First-principles data

| formula | space group | case | experiment | functional | remark | electron affinity (EA) [eV] |
|---|---|---|---|---|---|---|
| wurtzite InSb | P63mc | (11-20) surface, 4.7 Å film | InSb (cubic, F-43m): electron affinity = 4.59 eV | PBE | - | 3.61 |
| cotunnite-type BaI$_2$(010) | - | 8.2 Å thick | - | HSE06@PBE | - | 2.65 |
| Ga2AsP | Cm | (010) surface, 5.9 Å film | - | HSE06@PBE | - | 4.30 |
| ScPO$_4$(100) | I-4 | 14.3 Å thick | - | PBE0 | - | 3.21 |
| ZrO$_2$ | - | film with its surfaces parallel to the (010) planes, ~10 Å thick | - | LDA | - | 4.39 |
| monoclinic HfO2 | P21/c | (001) surface, 5.2 Å film | HfO2 (phase not stated): electron affinity = 2.5 eV | PBEsol | - | 2.89 |
| TiO$_2$(001) | Pnma | 4.5 Å thick | TiO2 (phase not stated): electron affinity = 4 eV | PBE | - | 4.25 |
| GaAlAsBi(11-20) | R3m | 8.6 Å thick | - | LDA | - | 4.25 |
| Si3Ge | Imm2 | (010) surface, 6.4 Å film, hydrogen-capped | - | HSE06@PBE | - | 3.48 |
| HfZrS$_2$Se$_2$ | Cm | two-dimensional (2D) nanosheet, 3L | - | LDA | doubtful | 5.57 |
| NaAlGe(100) | P4/nmm | 4.2 Å thick | - | PBEsol | - | 3.08 |
| β-Si$_3$N$_4$(0001) | P6$_3$/m | 7.3 Å thick | Si3N4 (amorphous): electron affinity = 2.1 eV | PBE | - | 3.87 |
| CdHgS2 | R3m | (11-20) surface, 6.3 Å film | - | PBE0@PBE | - | 3.95 |
| SnS$_2$(110) | I-42d | 10.2 Å thick | SnS2 (P-3m1): electron affinity = 4.2 eV | PBEsol | - | 4.96 |
| GeBiSbTeSe3 | - | two-dimensional (2D) nanosheet | - | LAK | doubtful | 4.67 |
| SiGe(010) | Pmm2 | 5.9 Å film with H-terminated surfaces | - | LDA | - | 2.94 |
| Al5InSe4S2 | - | sheet | - | PBE | doubtful | 3.69 |
| Sc2InN3 | P-3m1 | (10-10) surface, 11.2 Å film | - | r2SCAN | - | 3.27 |
| Ta$_2$O$_5$(010) | Pmmn | 6.5 Å thick | Ta2O5 (phase not stated): electron affinity = 3.3 eV | r2SCAN | - | 3.46 |
| GaAl$_4$P$_3$As$_2$(100) | Imm2 | 7.9 Å thick | - | PBEsol | - | 4.27 |
| alpha-HGaO$_2$(010) | Pnma | 7.4 Å thick | - | LDA | - | 4.51 |
| Cd$_2$SeTe(11-20) | P3m1 | 6.6 Å thick | - | PBEsol | - | 3.74 |
| β-Ge3N4 | P63/m | (0001) surface, 4.7 Å film | - | PBE0@PBE | - | 5.34 |
| In$_3$AsSb$_2$(100) | I-4m2 | 9.1 Å thick | - | HSE06 | - | 3.72 |
| rutile ZnF$_2$(110) | - | 6.8 Å thick | - | PBE0@PBE | - | 4.16 |
| beta-GaAlO$_3$(100) | - | 17.5 Å thick | - | PBEsol | - | 3.72 |
| AlBN$_2$(010) | Cm | 8.1 Å thick | - | HSE06@PBE | - | 2.37 |
| InSbTe$_3$ | R3m | two-dimensional (2D) nanosheet, 2L | - | LDA | doubtful | 5.12 |
| orthorhombic SiP | Cmc2$_1$ | two-dimensional (2D) nanosheet, 2L | - | PBEsol+D3 | - | 4.12 |
| SnSiO$_4$(010) | P2$_1$/c | 4.6 Å thick | - | PBEsol | - | 5.90 |
| Hg$_5$S$_2$Se$_2$Te(100) | Imm2 | 8.7 Å thick | - | PBEsol | - | 4.73 |
| MgAl$_2$H$_8$ | P-3m1 | two-dimensional (2D) nanosheet, 2L | - | LDA | - | 3.52 |